1. MgLa2TiO6 in C2/m, +1.2% uniaxial strain along [001]: r²SCAN energy relative to the unstrained structure 1.485 meV per atom, uniaxial tensile stress (negative in compression) 3.272 GPa
2. Sc3Al2N5 in R-3m, +3% biaxial strain in the (0001) plane: CHGNet 0.3.0+D3(BJ) (machine-learned potential) energy relative to the unstrained structure 17.90 meV per atom, direction-averaged in-plane stress σip (positive for tension) 9.213 GPa
3. cubic barium zirconium oxide, -1% uniaxial strain along [001]: PET-MAD-S 1.6+D3(BJ) (machine-learned potential) energy relative to the unstrained structure 1.400 meV per atom, uniaxial tensile stress (negative in compression) -3.094 GPa
4. rhombohedral BaTiO3 in R3m, +0.75% uniaxial strain along [11-20]: rigid-ion Morse (force field) (remark: doubtful) energy relative to the unstrained structure 0.506 meV per atom, uniaxial tensile stress (negative in compression) 1.646 GPa